compound & symmetry & system & functional & remark & result \\
\hline
reaction Rh(acac)(cod)* → Rh(acac)* + cod* on Rh(211) precovered with 5.6 Al per nm² & - & 1.78 nm² cell, acac: acetylacetonate, cod: 1,5-cyclooctadiene & harmonic transition-state theory on r2SCAN+rVV10//rev-vdW-DF2 & the same calculation in rev-vdW-DF2 missed its lab check on clean surfaces' barriers; it may split as it lands; the slab's lower magnetic state isn't used; may be too fast, as any rise to the separated fragments isn't counted & log10 of the forward rate constant in s⁻¹ (200 °C) 3.0; log10 of the forward rate constant in s⁻¹ (300 °C) 4.9; log10 of the forward rate constant in s⁻¹ (400 °C) 6.3 \\
the reaction SiH(CH3)3* → Si(CH3)3* + H* on Ru(0001) precovered with 5.9 CH3 per nm² & - & 1.02 nm² cell & RPBE//rev-vdW-DF2 & an adsorbed state may be short-lived; the reactant is unbound in this method, so this means little & activation barrier from the adsorbed reactant 0.77 eV \\
β-silicon nitride & - & complex of B replacing Si and Ti replacing Si, charge -1, atom: N with 1 B at 1.56 Å, 1 Si at 1.70 Å and 1 Ti at 1.85 Å, 1.6 Å from the defect & PBEsol ΔSCF on r2SCAN geometries & such values missed their lab check & core-level N 1s binding-energy shift (relative to the same site in the perfect crystal) -1.43 eV; core-level N 1s binding-energy shift (relative to the mean over N's sites in the perfect crystal) -1.71 eV \\
amorphous 1:3:2 indium-gallium-zinc oxide & - & Ga atom (with a share of the trapped electrons; neighbours O at 1.85, 1.90 and 1.92 Å; nearest metal Ga at 2.44 Å; 1.75 Å from the defect) at an O vacancy (charge 0; the missing O was bonded to 1 In and 2 Ga; nearest metals Ga at 1.6 Å, Ga at 1.8 Å, In at 2.5 Å, Ga at 3.0 Å and Zn at 3.2 Å) & r2SCAN & a learned potential made the glass & gain of s electrons in the atom's sphere (relative to the same atom without the defect) 0.10 \\
Si$_{2}$Cl$_{6}$ on bare h-La$_{2}$O$_{3}$(0001) & - & coverage 0.83 per nm², intact & r2SCAN+rVV10 & at best metastable, as a reacted form is lower in r2SCAN+rVV10 & net Bader charge on the adsorbate 0.00 e; vacuum level shift on adsorption 1.60 eV \\
aqueous-phase scission of the germanium–oxygen bond in Ge(OH)$_{3}$-OGe(OH)$_{3}$ (a molecular model for GeO$_{2}$) by the F⁻ ion & - & 6 further explicit waters, etchant at 1 mol/L, associative path & ωB97M-V/SMD//B3LYP-D4 & this method missed its lab check & gas-phase electronic part of the Gibbs energy barrier at 25 °C 60.5 kJ/mol; continuum solvation part of the Gibbs energy barrier at 25 °C 1.5 kJ/mol; zero-point part of the Gibbs energy barrier at 25 °C -4.4 kJ/mol; thermal enthalpy part of the Gibbs energy barrier at 25 °C -1.4 kJ/mol; entropic (-TΔS) part of the Gibbs energy barrier at 25 °C 1.2 kJ/mol \\
(101) face of alpha-cristobalite SiO$_{2}$ carrying 4.9 hydroxyls per square nanometre as single silanols & - & O atom (in Cl3HMoO2; bonded to O and Mo) of the adsorbed product of the step O-MoCl4* + H2O2 → O-MoCl3(OOH)* + HCl (earlier: MoCl5 binds at O-H and loses Cl as HCl), coverage 0.61 per nm² & PBEsol ΔSCF on r2SCAN+rVV10 geometries & its lab check passed, but had no case like this; the product may have lower forms; less sure, as electrons probably drifted into a level that the hole pulls down & core-level O 1s binding energy (from the vacuum level of the adsorbate-free surface, calibrated to one measured line) 539.25 eV; core-level O 1s binding-energy shift (relative to the substrate's own line) 1.31 eV \\
diamond cubic silicon & - & complex of substitutional C and the Cl interstitial, net spin 1 μB at charge 0 and 0 μB at charge -1, in a metastable form at charge 0 & HSE06 & it has rearranged away from the named sites; from an extrapolated curve; such barriers missed their lab check, and real ones can be far lower & classical capture barrier from the configuration-coordinate curves (hole capture at charge -1) 1.78 eV \\
InGaZnO$_{4}$ (amorphous, low density, 5.24 g/cm³) & - & H atom (neighbours Ga at 1.55 Å (which has 3 O); nearest O at 2.69 and 2.71 Å) at an O vacancy holding one H (charge 0; as H on metal; the missing O was bonded to 2 In and 1 Ga; nearest metals Ga at 2.0 Å, In at 2.3 Å, In at 2.9 Å, Ga at 3.0 Å and In at 3.5 Å) & HSE06 on r2SCAN geometries & not checked against measurements; a learned potential made the glass; it may ionize in a larger cell; this form is never the stable one in HSE06 & isotropic ¹H hyperfine coupling 7.6 MHz; principal ¹H hyperfine value (smallest in size) 6.8 MHz; principal ¹H hyperfine value (middle in size) 7.0 MHz; principal ¹H hyperfine value (largest in size) 9.1 MHz \\
ZrO$_{2}$:(La,Nb) in the polar Pca2₁ phase, on 6.25% and 6.25% of cation sites respectively & - & clamped to the polar phase's (001) plane at 0% biaxial strain, in its own lowest orientation, one quasi-random Zr28La2Nb2O64 cell & r2SCAN+rVV10 & not checked against measurements & shortest edge of the pseudocubic cell 5.097 Å; middle edge of the pseudocubic cell 5.117 Å; longest edge of the pseudocubic cell 5.293 Å \\
amorphous In-Ga-Zn oxide (In:Ga:Zn = 2:1:3) & - & O atom (bonded to 1 In, 1 Ga and 1 Zn; 2.88 Å from the defect) at interstitial H (charge -1; as H on metal; nearest metals Ga at 1.6 Å, In at 1.9 Å, Zn at 2.7 Å, Zn at 3.0 Å and Ga at 3.2 Å) & LAK on r2SCAN geometries & such values missed their lab check; a learned potential made the glass; usually not the lowest form at this charge & quadrupole coupling C_Q of ¹⁷O -3.96 MHz \\
Al(CH$_{3}$)/Al-terminated Al$_{3}$Ti(110) with an C precoverage of 10.7 nm⁻² & - & 1.4 nm² cell & rev-vdW-DF2 & the surface itself rearranges; the layer has a lower arrangement that the search missed; may include a further rebuilding of the surface & work function change on adsorption 0.04 eV; highest harmonic wavenumber of the adsorbate 3006 cm-1 \\
interstitial Nb in amorphous Ti$_{37}$Al$_{27}$C$_{36}$ & - & relaxed from the largest voids, mean over sites & RPBE on r2SCAN geometries & not checked against measurements; a learned potential made the glass; an estimate, as the glass settled further at some sites & solution energy (against bulk Nb) 0.14 eV \\
amorphous Ga-Zn-O with Ga:Zn = 5:1 & - & Ga atom (bonded to 5 O; 3.57 Å from the defect) at an O vacancy holding one H (charge +1; as H on metal; the missing O was bonded to 3 Ga; nearest metals Ga at 1.8 Å, Ga at 1.8 Å, Ga at 2.0 Å, Zn at 2.9 Å and Ga at 3.0 Å) & r2SCAN & not checked against measurements; a learned potential made the glass; without the cell's charged background, about 0.2 eV higher per unit of positive charge; with the core hole its sign may differ & initial-state Ga 1s binding-energy shift (relative to its element's mean in the defect-free film) 0.01 eV; initial-state Ga 1s binding-energy shift (relative to the same atom without the defect) 0.06 eV \\
cobalt monosilicide & P2$_{1}$3 & freestanding 0.62-nm-thick (110)-oriented thin film, 12 atomic layers, both faces Si-terminated and cut 0.58 Å above the next Co/Si layer, with 3.7 N atoms/nm² adsorbed in an ordered layer on the top face & r2SCAN & magnetic here, unlike the bulk, perhaps spuriously; functionals differ widely on its moments; the adsorbed layer is unstable against desorbing as molecules & largest atomic magnetic moment 1.02 μB; lowest atomic magnetic moment (negative if opposed to the largest) -0.09 μB; net sum of the atomic magnetic moments (per 17-atom cell) 3.40 μB \\
HfO$_{2}$/SiO$_{2}$ on strained Si$_{0.75}$Ge$_{0.25}$(001) lattice-matched in plane to Si & - & Si atom (bonded to 1 O at 1.64 Å, 1 P at 2.33 Å and 2 Si at 2.33 to 2.35 Å; bonded to the added P; 0.7 Å into the Si0.75Ge0.25 from the Si0.75Ge0.25/SiO2 interface at the channel's lower face) at a Si dangling bond (backed by two Ge and one Si) with P in place of the Si (charge 0; 0.5 Å into the Si0.75Ge0.25 from the Si0.75Ge0.25/SiO2 interface at the channel's lower face) in a stack & r2SCAN ΔSCF on HSE06 geometries & atoms' shifts narrowly missed their lab check; one small model of the interface; the alloy is an ordered stand-in; the frozen core made Si's shifts 12% too large in test molecules & core-level Si 2p binding-energy shift (relative to the same atom without the defect) 0.17 eV \\
monoclinic zirconia & P2$_{1}$/c & complex of C replacing O and Cl replacing O, charge -2, spin 1/2, on the O site with 4 Zr at a mean 2.21 Å and the O site with 3 Zr at a mean 2.09 Å, about C1 symmetry, nucleus: Cl with 3 Zr at 2.41 to 2.64 Å, 2 O at 2.63 to 2.69 Å and 1 C at 2.72 Å, part of the defect, 2.41 Å from the atom with the most spin & HSE06 & the isotropic part lacks core polarization; in a test radical the isotropic part was over 25% off the all-electron value & principal ³⁵Cl hyperfine value (smallest in size) -2.21 MHz; principal ³⁵Cl hyperfine value (middle in size) -2.87 MHz; principal ³⁵Cl hyperfine value (largest in size) -3.77 MHz \\
initially bare rutile GeO2(110), after replacing 1.9 O per nm² by 2 Br each & - & 1.07 nm² cell & rev-vdW-DF2//r2SCAN+rVV10 & sensitive to the slab's thickness & shift of the vacuum level from the unmodified surface (against the potential deep in the slab) -0.23 eV \\
amorphous 10:1:1 indium-gallium-zinc oxide & - & In atom (bonded to 5 O and 1 H; to 6 O without the defect; 2.10 Å from the defect) at an O vacancy holding two H (charge +2; as one H on metal and a hydroxyl; the missing O was bonded to 3 In and 1 Ga; nearest metals Ga at 1.8 Å, In at 2.2 Å, In at 2.5 Å, In at 2.8 Å and In at 3.6 Å) & r2SCAN & not checked against measurements; a learned potential made the glass; includes a lasting rearrangement of the glass; without the cell's charged background, about 0.2 eV higher per unit of positive charge; with the core hole its sign may differ & initial-state In 1s binding-energy shift (relative to its element's mean in the defect-free film) 0.26 eV; initial-state In 1s binding-energy shift (relative to the same atom without the defect) 0.48 eV \\
PF$_{3}$ on Al/Rh-terminated RhAl(110) with 11.9 preadsorbed Al atoms/nm² & - & 1.01 nm² cell & rev-vdW-DF2 & this method missed its lab check on clean surfaces & adsorption energy (negative if bound) -0.33 eV; change in adsorption energy from the clean surface (positive if weaker) 1.41 eV \\
Ir(CH$_{2}$CHCH$_{2}$)(CO)$_{3}$(a) → Ir(CO)$_{3}$(a) + CH$_{2}$CHCH$_{2}$(a) on oxygen-precovered iridium (111) at 7.4 O nm⁻² & - & 1.61 nm² cell & r2SCAN+rVV10//rev-vdW-DF2 & the same calculation in rev-vdW-DF2 missed its lab check on clean surfaces' barriers; the barrier may be far too high, as the path may not begin at the reactant's lowest pose; a lower path, on which other bonds change too, may exist & energy of the transition state relative to the gas-phase reactant -1.73 eV; energy of the transition state less that on the clean surface, both relative to the gas 2.29 eV \\
pyridine adsorbed on AlN(10-10), with one NH2 on each top Al and one H on each top N & - & coverage 1.08 per nm², intact & r2SCAN+rVV10 & - & deformation energy of the surface 0.03 eV; deformation energy of the adsorbate 0.00 eV; interaction energy of the deformed adsorbate and surface -0.48 eV; nonlocal dispersion term of the adsorption energy -0.26 eV \\
4H-SiC (P63mc) doped with magnesium to 3.0×10²¹ cm⁻³ (6.25% of the carbon sites) & - & periodic array of neutral dopants, site beside 4 Si (quasi-cubic), at the undoped r2SCAN lattice, site symmetry 1, no spin-orbit coupling & TASK on r2SCAN geometries & not checked against measurements; the structure may be peculiar to so small a cell; another form is close in energy, and other methods may prefer it & calculated mean energy of the second-lowest impurity band in the gap (above the valence band edge) 2.48 eV; calculated bottom of the second-lowest impurity band in the gap (above the valence band edge) 2.25 eV; calculated top of the second-lowest impurity band in the gap (above the valence band edge) 2.66 eV; filling of the second-lowest impurity band in the gap 100 %; share on Mg of the second-lowest impurity band in the gap 5 %; share on Mg's neighbors of the second-lowest impurity band in the gap 43 % \\
the transition state of the gas-phase silylation SnCl2 + SiHCl3 → Sn(SiCl3)Cl + HCl & - & singlet path & ωB97X-D3(BJ) & - & magnitude of the imaginary frequency 891 cm-1; Sn-H distance (additional bond between the two reactants) 2.18 Å; Sn-H Mayer bond order (additional bond between the two reactants) 0.12; total Hirshfeld charge on the first reactant's atoms 0.04 e \\
silicon nitride wet-etch step in which aqueous H$_{3}$O⁺ breaks the Si-N bond of the model cluster Si(NH$_{2}$)$_{2}$(OH)-NHSiH$_{3}$ by acid hydrolysis & - & 6 further explicit waters, etchant at 1 mol/L, associative path & ωB97M-V/C-PCM//B3LYP-D4 & this method missed its lab check & Gibbs energy of the fourth intermediate relative to the separated reactants (adduct, 25 °C) -5.0 kJ/mol; Gibbs energy of the fifth transition state relative to the separated reactants (H transfer, 25 °C) 8.7 kJ/mol; Gibbs energy of the fifth intermediate relative to the separated reactants (adduct, 25 °C) -20.4 kJ/mol; Gibbs energy of the sixth transition state relative to the separated reactants (Si-N breaks, 25 °C) -5.5 kJ/mol; Gibbs energy of the product complex relative to the separated reactants (25 °C) -101.9 kJ/mol \\
oxidation of the Si–Si bond in the silicon cluster model SiH$_{2}$(SiH$_{3}$)-SiH$_{3}$ by HO$_{2}$⁻ in aqueous solution & - & 2 further explicit waters, etchant at 1 mol/L, multistep oxidation & DLPNO-CCSD(T)/CBS//B3LYP-D4 plus ωB97M-V/SMD solvation & this method missed its lab check; the change with temperature is unreliable & log10 of the Eyring rate per bond in s⁻¹ (80 °C, 1 mol/L of etchant) 4.2 \\
the reaction SiH3N(C(CH3)(NCH(CH3)2))(CH(CH3)2)* → iPr-amd* + SiH3* on Ni/Si-terminated NiSi(111) & - & iPr-amd: N,N'-diisopropylacetamidinate & harmonic transition-state theory on rev-vdW-DF2 & this method missed its lab check on barriers; a lower, chelated state may have been missed & log10 of the forward rate constant in s⁻¹ (200 °C) 5.2; log10 of the forward rate constant in s⁻¹ (300 °C) 6.5; log10 of the forward rate constant in s⁻¹ (400 °C) 7.4 \\
amorphous In-Zn-O with In:Zn = 1:1 & - & O atom (bonded to 1 In and 3 Zn at 1.95 to 2.17 Å), defect-free, quenched sample 6 & HSE06 on r2SCAN geometries & such values missed their lab check; a learned potential made the glass & quadrupole coupling C_Q of ¹⁷O 2.89 MHz \\
amorphous In-Ga-O with In:Ga = 1:5 & - & O atom (bonded to 2 In and 2 Ga; 3.66 Å from the defect) at an O vacancy with one H 2.2 Å away (charge -1; as H on metal; the missing O was bonded to 3 Ga; the metals nearest to the vacant site are Ga at 1.5 Å, Ga at 1.6 Å, Ga at 2.2 Å, In at 3.2 Å and Ga at 3.4 Å) & r2SCAN & not checked against measurements; a learned potential made the glass; metals trap two of the electrons, and in HSE06 such forms are almost never as stable as charge +1; without the cell's charged background, about 0.2 eV higher per unit of positive charge; with the core hole its sign may differ & initial-state O 1s binding-energy shift (relative to its element's mean in the defect-free film) 0.06 eV; initial-state O 1s binding-energy shift (relative to the same atom without the defect) -0.03 eV \\
monoclinic HfO$_{2}$($\bar{1}$11) fluorinated to 18.3 F atoms/nm² & - & intact adsorbed Sn(NMe2)4, coverage 0.76 per nm² & r2SCAN on r2SCAN+rVV10 geometries & the surface is metastable, as it has a lower form; a bond of the surface opens & shift of the vacuum level by the adsorbate (relative to the adsorbate-free surface) -2.66 eV \\
zinc-blende gallium phosphide & - & complex of N replacing P and S replacing P, charge 0, spin 1/2, about Cs symmetry, nucleus: P with 4 Ga at 2.35 to 2.43 Å, 2.43 Å from the atom with the most spin, mean of 2 alike & HSE06 & this charge is never the stable one; the isotropic part lacks core polarization & principal ³¹P hyperfine value (smallest in size) 101 MHz; principal ³¹P hyperfine value (middle in size) 103 MHz; principal ³¹P hyperfine value (largest in size) 135 MHz \\
indium arsenide & F$\bar{4}$3m & under a constant hydrostatic tension of 2 GPa, in shear on (111) along [11-2], other stresses relaxed, stress and strain counted from the hydrostatic state & r2SCAN & - & strain normal to the plane (at 21% shear strain) -0.2 %; strain normal to the plane (at 24.5% shear strain) -0.3 %; strain normal to the plane (at 28% shear strain) -0.6 %; strain normal to the plane (at 31.5% shear strain) -0.9 %; strain normal to the plane (at 35% shear strain) -1.2 %; strain normal to the plane (at 38.5% shear strain) -1.6 % \\